PET-OMAD-S (machine-learned potential) run on orthorhombic Ti2PtPdSi2 (Pmn21, no. 31), +1% isotropic strain within the (100) plane finished: V/N = 14.6 Å³/atom
PBE+D3(BJ) run on MoSeS (C2/m), +2% biaxial strain in the (100) plane finished: V/N = 19.2 Å³/atom
LDA run on LiAuGa2 (Fm-3m) finished: V/N = 15.1 Å³/atom
Tersoff (force field) run on monoclinic SiGe7 (Cm, no. 8) finished: V/N = 22.3 Å³/atom